## ilmenite-type NbLiO<sub>3</sub>, uniaxial strain ∥ [1-100]: +0.75%
GGA-PBEsol results
remark: doubtful
hole mass (harmonic mean over directions): 1.713 m_e

## anorpiment (As<sub>2</sub>S<sub>3</sub>), external pressure of 1 GPa
PBEsol+D3(BJ) results
remark: doubtful: it relaxed to a cell whose proportions differ from the given one's by over 8%
hole mass (harmonic mean over directions): 0.888 m_e

## C7H8O2Te (space group P-1), at 1 GPa
r2SCAN+D3(BJ) results
remark: doubtful
hole mass (harmonic mean over directions): 1.633 m_e

## AlGaAs<sub>2</sub> (space group P3m1), in the GaAlP<sub>2</sub> lattice
r2SCAN+SOC results
hole mass (harmonic mean over directions): 0.263 m_e

## AgScS<sub>2</sub>O<sub>8</sub> (space group C2/m)
PBEsol+U results
remark: doubtful
hole mass (harmonic mean over directions): 2.562 m_e

## AlIn<sub>4</sub>P<sub>4</sub>As (space group R3m)
WC results
hole mass (harmonic mean over directions): 0.142 m_e

## Sr<sub>2</sub>GeO<sub>4</sub> (space group Fddd)
GGA-PBEsol results
remark: doubtful
hole mass (harmonic mean over directions): 1.789 m_e

## C<sub>4</sub>H<sub>3</sub>Cl<sub>2</sub>NS (space group P2<sub>1</sub>/c), external pressure of 1.5 GPa
TASK results
hole mass (harmonic mean over directions): 2.231 m_e

## CdB<sub>2</sub>O<sub>4</sub> (space group I4/m), -3.6% strain along the [001] axis, no transverse cell relaxation
DFT-LDA results
hole mass (harmonic mean over directions): 1.422 m_e
energy relative to the unstrained cell: 17.21 meV/atom
uniaxial stress, positive in tension: -16.41 GPa

## OsO4 (space group I-42m)
MVS results
remark: doubtful
hole mass (harmonic mean over directions): 5.662 m_e

## In2AlTeSe2 (space group Cm), -3% biaxial strain in the (001) plane, other dimensions held
DFT-LDA results
hole mass (harmonic mean over directions): 0.284 m_e

## RuO4 (space group C2/c), -1% biaxial strain in the (001) plane
DFT-LDA results
remark: doubtful
hole mass (harmonic mean over directions): 1.832 m_e